First-principles data

monoclinic Pb2Ti3O8 (lead titanium oxide) (space group C2/m, no. 12), (110) surface plane, 16.0 Å slab by HISS → calculated band gap 4.07 eV
NaPSe3 (space group C2/m) by HSEsol → calculated band gap 2.11 eV
trigonal Tl2ZrF6 (thallium zirconium fluoride) (space group P-3m1, no. 164), (10-10) surface plane, 10.5 Å slab by HSE → calculated band gap 6.47 eV
LaPtGa2Al (space group Imm2), (100) surface, 4.3 Å film by r²SCAN → calculated band gap 0.00 eV
tetragonal BaScAs (barium scandium arsenide) (space group P4/nmm, no. 129), (101) surface plane, 11.9 Å slab by BEEF-vdW → calculated band gap 0.00 eV
tetragonal MgWRh2 intermetallic (space group P4/mmm, no. 123), (110) surface plane, 8.1 Å slab by HSE → calculated band gap 0.00 eV
rhombohedral Sn2BiSbSe6 (space group R3, no. 146) by r2SCAN0 → calculated band gap 1.11 eV
Heusler ZrPd2Sn by HSE → calculated band gap 0.00 eV
BaAgCuSb2 (barium silver copper antimonide), (100)-oriented film, thickness: approx. 7 Å, indexing: ordered cell, substitution: Li for outermost Cu by HISS → calculated band gap 0.00 eV
monoclinic BaSr5S3I6 (space group Cm, no. 8) by vdW-DF-cx → calculated band gap 3.04 eV
Sn4SbAs2 (space group I-42m), (101) surface, 15.7 Å film by HSE → calculated band gap 0.00 eV
TiTaMoAl (space group P4mm), (110) surface, 6.9 Å film by HSE → calculated band gap 0.00 eV
orthorhombic BaIrIn2 intermetallic (space group Cmcm, no. 63) by HSE → calculated band gap 0.00 eV
Zr2PS2 (space group R-3m), sheet, 1 layer by HSE06+D3(BJ) → calculated band gap 0.00 eV
tetragonal BaAg2GaSn intermetallic (space group P4/nmm, no. 129), (100) surface plane, 11.8 Å slab by HSE → calculated band gap 0.00 eV
CaYS2 (calcium yttrium sulfide), (110)-oriented film, ~11 Å slab cut parallel to the {100} planes of the cubic parent structure by AM05 → calculated band gap 0.00 eV